{"formula": "Cs2Cu2GeSe4", "sg": "Ibam", "xc": "DFT-HSE06", "magnetic moment [μB/atom]": 0.00}
{"formula": "CdIn", "sg": "R-3m", "xc": "DFT (LDA)", "magnetic moment [μB/atom]": 0.00}
{"formula": "titanium monoselenide (TiSe)", "sg": "R-3m", "xc": "DFT-r2SCAN", "magnetic moment [μB/atom]": 0.00}
{"formula": "NaKHF", "sg": "R3m", "xc": "DFT-r2SCAN", "magnetic moment [μB/atom]": 0.00}
{"formula": "CaKHS", "sg": "R3m", "xc": "DFT-PBEsol", "magnetic moment [μB/atom]": 0.00}
{"formula": "KSi2As3", "sg": "C2/c", "xc": "DFT-r2SCAN", "magnetic moment [μB/atom]": 0.00}
{"formula": "Gd2Ba6Te3O18", "sg": "R-3m", "xc": "DFT-r2SCAN", "remark": "the magnetic order is undecided", "magnetic moment [μB/atom]": 0.00}
{"formula": "ReAlO4", "sg": "I-4m2", "xc": "DFT-r2SCAN", "magnetic moment [μB/atom]": 0.00}
{"formula": "ordered Cs0.5Li0.5BeI2Cl", "sg": "P1", "xc": "r2SCAN+rVV10", "magnetic moment [μB/atom]": 0.00}
{"formula": "rutile tellurium dioxide", "xc": "DFT-HSE06", "magnetic moment [μB/atom]": 0.00}
{"formula": "Al18Mn3C11", "sg": "P2/c", "xc": "DFT-r2SCAN", "remark": "the magnetic order is undecided", "magnetic moment [μB/atom]": 0.28}
{"formula": "Ga2Ge2O7", "sg": "C2/m", "xc": "DFT-HSE06", "magnetic moment [μB/atom]": 0.00}